Relaxed structures from a DFT study of the etch step (*N)3Si(NH2) + HF(g) + H2O(g) → (*N)3SiF + H2O(g) + NH3(g) (HF replacing NH2, with H2O as the proton's relay) on β-Si3N4(10-10) with 4.5 NH2 and 4.5 NH per nm²

They can include metastable forms, forms that only their symmetry keeps from distorting, and reference structures, such as a clean host or a free molecule. Many lattices were held, and may come from another functional. Learned potentials proposed many of the starting structures, and made any amorphous part.

A slab (1 F, 33 H, 54 N, 1 O and 36 Si atoms), relaxed in r2SCAN+rVV10 with the first 48 atoms held:
125
Lattice="11.5584 0 0 -1.5723 11.451 0 0 0 25" pbc="T T F"
H 10.957 0.417 6
H 8.768 2.325 6
H 6.58 4.234 6
H 4.391 6.142 6
H 2.203 8.051 6
H 0.014 9.96 6
H 4.838 0.961 7.159
H 2.649 2.869 7.159
H 0.461 4.778 7.159
H 9.831 6.686 7.159
H 7.642 8.595 7.159
H 5.454 10.504 7.159
Si 10.872 0.317 7.477
Si 8.683 2.225 7.477
Si 6.495 4.134 7.477
Si 4.306 6.042 7.477
Si 2.118 7.951 7.477
Si -0.071 9.859 7.477
N 5.232 0.477 7.955
N 9.247 0.663 7.975
N 3.044 2.386 7.955
N 7.058 2.571 7.975
N 0.855 4.294 7.955
N 4.87 4.48 7.975
N 10.225 6.203 7.955
N 2.681 6.388 7.975
N 8.037 8.111 7.955
N 0.493 8.297 7.975
N 5.848 10.02 7.955
N 9.863 10.205 7.975
N 0.355 1.511 8.179
N 9.725 3.42 8.179
N 7.536 5.328 8.179
N 5.348 7.237 8.179
N 3.159 9.145 8.179
N 0.971 11.054 8.179
Si 1.998 1.187 8.629
Si -0.191 3.095 8.629
Si 9.18 5.003 8.629
Si 6.991 6.912 8.629
Si 4.803 8.82 8.629
Si 2.614 10.729 8.629
Si 6.138 1.516 8.997
Si 3.95 3.425 8.997
Si 1.761 5.333 8.997
Si -0.427 7.242 8.997
Si 8.943 9.15 8.997
Si 6.754 11.059 8.997
N 7.251 0.593 9.949
N 2.876 4.419 9.946
N 7.873 10.132 9.942
N 5.063 2.502 9.953
N 0.691 6.332 9.953
N 10.064 8.233 9.952
N 4.917 8.918 10.347
N 2.716 10.821 10.345
N 2.11 1.29 10.353
N -0.074 3.19 10.356
N 9.295 5.1 10.359
N 7.104 7.016 10.356
Si 3.245 0.386 11.292
Si 1.043 2.276 11.31
Si 10.413 4.175 11.312
Si 8.224 6.092 11.308
Si 6.04 8.005 11.306
Si 3.864 9.923 11.285
Si 7.367 0.721 11.683
Si 5.193 2.619 11.686
Si 3.001 4.535 11.672
Si 0.813 6.444 11.682
Si 10.177 8.365 11.679
Si 7.986 10.265 11.666
N 9.012 0.39 12.112
N 4.638 4.201 12.139
N 6.837 2.306 12.173
N 2.452 6.111 12.16
N 0.262 8.03 12.184
N 9.627 9.943 12.15
N 4.144 1.421 12.313
N 1.958 3.332 12.308
N -0.222 5.235 12.292
N 9.147 7.152 12.277
N 2.944 8.869 12.313
N 6.953 9.058 12.298
N 0.745 10.792 12.324
N 4.759 10.962 12.291
N 0.14 1.248 12.385
N 9.516 3.134 12.37
N 7.309 5.068 12.372
N 5.128 6.974 12.368
Si 1.334 9.245 12.737
Si 10.053 1.551 12.835
Si 5.666 5.4 12.829
Si 3.493 7.316 12.822
Si -0.875 11.123 12.825
Si 7.889 3.508 12.851
H 2.318 2.881 13.14
H 4.339 1.02 13.236
H 0.01 4.876 13.208
H 6.534 9.276 13.193
H 4.402 11.047 13.245
H 9.017 7.09 13.276
N 9.862 1.235 14.514
N 5.403 5.267 14.535
N 3.277 7.288 14.549
N 1.389 9.294 14.543
N 7.782 3.477 14.59
N -0.878 10.882 14.551
H 2.109 10.098 14.737
F 3.085 11.178 14.667
H 8.982 0.847 14.853
H 5.545 4.34 14.922
H 3.556 6.386 14.931
H 1.768 8.409 14.908
H 0.466 9.559 14.915
H 9.744 11.009 14.925
H 1.293 0.101 15.031
H 8.513 2.919 15.017
H 7.786 4.397 15.01
H 3.846 7.992 15.016
H 5.876 5.94 15.127
H 6.124 0.306 15.204
H 6.866 1.662 15.157
H 10.378 1.725 15.231
O 7.011 0.719 15.331

A slab (1 F, 33 H, 54 N, 1 O and 36 Si atoms), relaxed in r2SCAN+rVV10 with the first 48 atoms held:
125
Lattice="11.5584 0 0 -1.5723 11.451 0 0 0 25" pbc="T T F"
H 10.957 0.417 6
H 8.768 2.325 6
H 6.58 4.234 6
H 4.391 6.142 6
H 2.203 8.051 6
H 0.014 9.96 6
H 4.838 0.961 7.159
H 2.649 2.869 7.159
H 0.461 4.778 7.159
H 9.831 6.686 7.159
H 7.642 8.595 7.159
H 5.454 10.504 7.159
Si 10.872 0.317 7.477
Si 8.683 2.225 7.477
Si 6.495 4.134 7.477
Si 4.306 6.042 7.477
Si 2.118 7.951 7.477
Si -0.071 9.859 7.477
N 5.232 0.477 7.955
N 9.247 0.663 7.975
N 3.044 2.386 7.955
N 7.058 2.571 7.975
N 0.855 4.294 7.955
N 4.87 4.48 7.975
N 10.225 6.203 7.955
N 2.681 6.388 7.975
N 8.037 8.111 7.955
N 0.493 8.297 7.975
N 5.848 10.02 7.955
N 9.863 10.205 7.975
N 0.355 1.511 8.179
N 9.725 3.42 8.179
N 7.536 5.328 8.179
N 5.348 7.237 8.179
N 3.159 9.145 8.179
N 0.971 11.054 8.179
Si 1.998 1.187 8.629
Si -0.191 3.095 8.629
Si 9.18 5.003 8.629
Si 6.991 6.912 8.629
Si 4.803 8.82 8.629
Si 2.614 10.729 8.629
Si 6.138 1.516 8.997
Si 3.95 3.425 8.997
Si 1.761 5.333 8.997
Si -0.427 7.242 8.997
Si 8.943 9.15 8.997
Si 6.754 11.059 8.997
N 7.249 0.587 9.944
N 2.878 4.42 9.948
N 7.872 10.133 9.944
N 5.059 2.502 9.952
N 0.691 6.334 9.953
N 10.064 8.237 9.953
N 4.923 8.919 10.345
N 2.719 10.821 10.344
N 2.11 1.291 10.352
N -0.079 3.188 10.36
N 9.295 5.092 10.359
N 7.113 7.011 10.358
Si 3.246 0.385 11.289
Si 1.041 2.275 11.309
Si 10.405 4.171 11.32
Si 8.224 6.081 11.313
Si 6.043 8.002 11.304
Si 3.867 9.919 11.282
Si 7.364 0.712 11.675
Si 5.187 2.621 11.685
Si 3.009 4.535 11.677
Si 0.808 6.438 11.683
Si 10.172 8.363 11.681
Si 7.988 10.269 11.668
N 9.01 0.392 12.119
N 6.824 2.287 12.151
N 4.646 4.206 12.156
N 2.447 6.108 12.162
N 0.256 8.023 12.188
N 9.628 9.944 12.157
N 4.133 1.426 12.312
N 1.954 3.336 12.311
N -0.227 5.229 12.312
N 9.156 7.139 12.281
N 2.942 8.864 12.305
N 6.956 9.061 12.282
N 0.746 10.787 12.315
N 4.755 10.959 12.29
N 0.136 1.248 12.379
N 9.509 3.143 12.397
N 7.325 5.053 12.383
N 5.127 6.973 12.358
Si 1.332 9.241 12.722
Si 10.05 1.556 12.845
Si 3.494 7.312 12.815
Si -0.871 11.127 12.825
Si 7.86 3.473 12.861
Si 5.683 5.408 12.853
H 2.331 2.87 13.129
H 0.151 4.765 13.129
H 4.334 1.034 13.236
H 9.28 6.863 13.245
H 6.665 9.152 13.246
H 4.388 11.038 13.24
N 9.912 1.218 14.531
N 3.276 7.286 14.544
N 1.385 9.292 14.537
N 7.591 3.316 14.55
N 5.45 5.351 14.567
N -0.846 10.912 14.556
H 2.099 10.068 14.744
F 3.15 11.198 14.686
H 8.986 0.936 14.843
H 7.37 2.39 14.915
H 5.875 4.506 14.947
H 3.569 6.387 14.925
H 1.754 8.4 14.9
H 0.46 9.575 14.901
H 9.785 11.109 14.932
H 1.354 0.134 14.993
H 5.877 6.139 15.046
H 3.852 7.992 15.001
H 6.082 0.226 15.247
H 10.299 1.889 15.184
H 8.208 3.807 15.184
O 6.996 0.525 15.54
H 6.987 0.417 16.495

A slab (30 H, 54 N and 36 Si atoms), relaxed in r2SCAN+rVV10 with the first 48 atoms held:
120
Lattice="11.5584 0 0 -1.5723 11.451 0 0 0 25" pbc="T T F"
H 10.957 0.417 6
H 8.768 2.325 6
H 6.58 4.234 6
H 4.391 6.142 6
H 2.203 8.051 6
H 0.014 9.96 6
H 4.838 0.961 7.159
H 2.649 2.869 7.159
H 0.461 4.778 7.159
H 9.831 6.686 7.159
H 7.642 8.595 7.159
H 5.454 10.504 7.159
Si 10.872 0.317 7.477
Si 8.683 2.225 7.477
Si 6.495 4.134 7.477
Si 4.306 6.042 7.477
Si 2.118 7.951 7.477
Si -0.071 9.859 7.477
N 5.232 0.477 7.955
N 9.247 0.663 7.975
N 3.044 2.386 7.955
N 7.058 2.571 7.975
N 0.855 4.294 7.955
N 4.87 4.48 7.975
N 10.225 6.203 7.955
N 2.681 6.388 7.975
N 8.037 8.111 7.955
N 0.493 8.297 7.975
N 5.848 10.02 7.955
N 9.863 10.205 7.975
N 0.355 1.511 8.179
N 9.725 3.42 8.179
N 7.536 5.328 8.179
N 5.348 7.237 8.179
N 3.159 9.145 8.179
N 0.971 11.054 8.179
Si 1.998 1.187 8.629
Si -0.191 3.095 8.629
Si 9.18 5.003 8.629
Si 6.991 6.912 8.629
Si 4.803 8.82 8.629
Si 2.614 10.729 8.629
Si 6.138 1.516 8.997
Si 3.95 3.425 8.997
Si 1.761 5.333 8.997
Si -0.427 7.242 8.997
Si 8.943 9.15 8.997
Si 6.754 11.059 8.997
N 7.249 0.596 9.94
N 5.062 2.505 9.945
N 2.877 4.414 9.947
N 0.687 6.325 9.947
N 10.057 8.237 9.948
N 7.867 10.143 9.945
N 2.116 1.272 10.357
N -0.071 3.185 10.357
N 9.302 5.09 10.358
N 7.115 6.999 10.358
N 4.923 8.909 10.357
N 2.733 10.814 10.357
Si 3.223 0.341 11.307
Si 1.041 2.258 11.305
Si 10.418 4.171 11.309
Si 8.229 6.077 11.309
Si 6.033 7.981 11.305
Si 3.837 9.882 11.309
Si 7.358 0.703 11.661
Si 5.174 2.618 11.671
Si 2.998 4.53 11.676
Si 0.81 6.453 11.677
Si 10.185 8.361 11.679
Si 7.985 10.253 11.672
N 8.987 0.374 12.145
N 6.81 2.274 12.14
N 4.636 4.19 12.159
N 2.444 6.099 12.153
N 0.26 8.027 12.151
N 9.614 9.934 12.162
N 4.133 1.409 12.304
N 1.949 3.322 12.308
N -0.238 5.239 12.311
N 5.125 6.942 12.347
N 9.134 7.147 12.309
N 6.942 9.044 12.314
N 4.751 10.948 12.308
N 0.124 1.226 12.354
N 9.507 3.132 12.37
N 7.324 5.033 12.363
N 2.94 8.848 12.363
N 0.745 10.76 12.355
Si 10.053 1.55 12.818
Si 7.861 3.46 12.817
Si 5.683 5.389 12.845
Si 3.491 7.291 12.842
Si 1.32 9.212 12.885
Si -0.87 11.11 12.852
H 4.477 0.959 13.145
H 2.316 2.865 13.134
H 0.152 4.776 13.124
H 9.521 6.682 13.123
H 7.368 8.55 13.091
H 5.147 10.465 13.107
N 9.943 1.27 14.525
N 7.6 3.29 14.524
N 5.495 5.325 14.564
N 3.307 7.192 14.556
N 1.306 9.18 14.596
N -0.888 10.938 14.567
H 9.048 0.964 14.873
H 7.374 2.362 14.851
H 5.968 4.507 14.943
H 3.66 6.314 14.929
H 5.872 6.143 15.033
H 1.704 8.326 14.975
H 0.396 9.377 14.998
H 9.816 11.313 14.971
H -0.087 11.353 15.03
H 3.75 7.951 15.064
H 10.333 1.962 15.152
H 8.254 3.725 15.162
